Computed values

4H-silicon carbide, substitutional Sc impurity at the Si site adjacent to a substitutional P impurity at the Si site (Sc_Si–P_Si), 4H polytype, 0 charge state, C1 symmetry by PBEsol at r²SCAN's lattice => mean P–C distance (defect P to 2 C neighbours) 1.778 Å